the Ca-Co-Au compound Ca2Co3Au (R-3m) ((10-10) biaxial strain, ε = +1%) was studied in HISS, where its magnetic moment equals 0.83 μB/atom.
Within DFT (LDA), chromium ruthenium silicide (CrRu2Si) (R-3m) is found to have a magnetic moment of 0.00 μB/atom.